| Formula | Symmetry | Functional | Cell volume per atom [Å3/atom] |
|---|---|---|---|
| Zr2WSi2 | No. 127 | DFT (PBEsol) | 16.7 |